Computed values

Formula, System, Method, Remark, Result
gaseous SiCl(NMe2)2, name: chlorobis(dimethylamido)silicon, r2SCAN-D4//ωB97X-D3(BJ), not checked against measurements, first vertical ionization energy 7.13 eV; adiabatic IP 5.89 eV; vertical electron affinity (VEA) 0.50 eV; EA (adiabatic) 1.44 eV; anion VDE 2.09 eV
Si36O75H6 model of amorphous SiO2 with a 1:6 OH-to-Si ratio, "reaction Si-O + H2O → Si-OH + H-O of one molecule with one Si-O bond, at one 1.62 Å bond picked for a low product, with the attacked Si bonded to 4 O, and the leaving O to 2 Si at an angle of 152° to the bond, at the transition state", r2SCAN+rVV10, the glass is a bond-switching model, Bader charge on the attacked Si atom 3.25 e; QTAIM charge of the leaving O atom -1.55 e; AIM charge on the oxygen atom from the reactant molecule -1.42 e; Bader effective charge of the H atom that undergoes transfer 0.64 e
H2 interstitial in amorphous Ga-Zn oxide with a cation ratio of Ga:Zn = 1:5, "avg. of sites next to voids, EC − EF = 0, ref. H2(g)", DD-PBE0, a learned potential made the glass; not checked against measurements, formation energy of intact H2 in charge state 0 0.15 eV
cleavage of the Zr–O bond by H2O2 (O–O bond retained) in water for the Zr(OH)2F-OZr(OH)3 cluster model of ZrO2, "3 added explicit waters, c(etchant) = 1 mol/L, via initial addition of the new group to the metal", ωB97M-V/SMD//B3LYP-D4, "this method missed its lab check; a lower path may exist; the metal has fewer neighbors than in many solids, so may react far more easily than its film; the metal may hold too few waters; ωB97M-V's barriers on metals are below measured ones; forms with a further bridge, which can be much lower, were left out", "in vacuo electronic energy contribution to the free energy of activation at 25 °C 78.3 kJ mol⁻¹; ΔΔG‡_solv (continuum model, 25 °C) 12.6 kJ mol⁻¹; ZPE contribution to ΔG‡ at 25 °C 1.6 kJ mol⁻¹; thermal enthalpy contribution to the Gibbs free energy of activation at 25 °C -4.3 kJ mol⁻¹; entropic contribution (−TΔS‡) to the Gibbs free energy of activation at 25 °C 8.1 kJ mol⁻¹"